Computed values

When N incorporated on the Te sublattice in marcasite-type ruthenium ditelluride (space group Pnnm) (under the most favorable growth conditions for the defect) is calculated with r²SCAN with HSE06 band edges (remark: further charges may be stable), the ΔHf (EF = E_VBM + Eg/2) is 4.68 eV.

When N incorporated on the Se sublattice in NaSmSe2 (space group R-3m) (under the most favorable growth conditions for the defect) is calculated with r²SCAN+rVV10 with HSE06 band edges, the ΔHf (EF = E_VBM + Eg/2) is 1.32 eV.

When interstitial Pb in rock-salt PbTe (space group Fm-3m) (in the growth that favours it most) is calculated with r²SCAN+rVV10 with HSE06 band edges (remark: further charges may be stable), the ΔHf (EF = E_VBM + Eg/2) is 1.70 eV.

We ran r²SCAN+rVV10 with HSE06 band edges on Al on Mg's site in MgCdTe2 (space group Pmc21) (in the growth that favours it most) (remark: further charges may be stable) and found that its ΔHf (EF = E_VBM + Eg/2) is 0.03 eV.